Compound; Space group; Functional; Result
NaAgTe; #62; DFT-HSE06; "computed direct gap Eg^dir 1.25 eV; computed Eg (with SOC) 1.05 eV"
CaCoSi4O10; #130; r2SCAN+U; computed direct gap Eg^dir 3.73 eV
ZnInAlS4; #82; DFT-HSE06; computed direct gap Eg^dir 3.33 eV
CdBeS2; I-42d; DFT-HSE06; "computed direct gap Eg^dir 3.53 eV; computed Eg (with SOC) 3.51 eV"
AcBiO3; #14; DFT-HSE06; computed direct gap Eg^dir 2.66 eV
Cu2GeTeS2; #9; DFT-HSE06; computed direct gap Eg^dir 0.51 eV
yttrium pentaphosphide (YP5); #11; DFT-HSE06; "computed direct gap Eg^dir 1.36 eV; computed Eg (with SOC) 0.70 eV"
aluminum monotelluride (AlTe); #164; DFT-HSE06; computed direct gap Eg^dir 2.17 eV